First-principles data

RuCuAl (P-3m1, trigonal) was studied in WC, where its D(E) averaged from about 0.2 eV below to about 0.2 eV above E_F equals 0.606 states/eV per atom.
Within mBJ, γ-silicon nitride (+2% biaxial strain in the (111) plane) is found to have a calculated direct band gap of 4.309 eV. When unstrained Si3N4 (c (cubic), Fd-3m) is measured, the band gap is 4.8 eV.
CoRh2Zn (Cmmm, orthorhombic) (on the lattice of IrRh2Zn) was studied in DFT-PBEsol, where its lowest ω_opt(Γ) (< 0 if imaginary) equals 59.13 1/cm.
Pd3In (Pm-3m, cubic) (+1% uniaxial strain along [001]) was studied in DFT-HSE06, where its mean atomic volume equals 16.1 Å3/atom.
Within RS-DDH, In5P4Sb (Cm, monoclinic) is found to have a calculated direct band gap of 0.537 eV.
CdSc2Ag (P4/mmm) was studied in WC, where its D(E) averaged from about 0.2 eV below to about 0.2 eV above E_F equals 1.015 states/eV per atom and its average v_F equals 2.709 10⁵ m/s.
Within DFT-PBEsol, LaIrPt (P-6m2, hexagonal) (on the lattice of LaIrNi) (remark: doubtful) is found to have an intrinsic resistivity at 300 K of 43.5 μΩ cm.
Within DFT-r2SCAN, Li2In (Cmcm) is found to have an enthalpy of formation of -0.36 eV/atom.
magnesium iodide (I-42d, tetragonal) was studied in HISS, where its calculated direct band gap equals 5.108 eV.
RhAl3 (Pmmn, orthorhombic) was studied in DFT-PBEsol, where its enthalpy of formation equals -0.57 eV/atom.
HfTaNbC3 (P3m1, trigonal) was studied in DFT-r2SCAN, where its length of lattice vector a equals 3.202 angstrom, its unit-cell parameter c equals 7.824 angstrom, its calculated density equals 11.67 g/cm3, its avg. NN distance r_NN equals 2.249 angstrom, its smallest first-neighbour distance of carbon equals 2.221 angstrom and its longest C bond length in the first coordination shell equals 2.304 angstrom.
Within DFT-r2SCAN, MgCd4SSe4 (Imm2, orthorhombic) (remark: without LO-TO splitting) is found to have an ω_max(Γ) of 323 1/cm.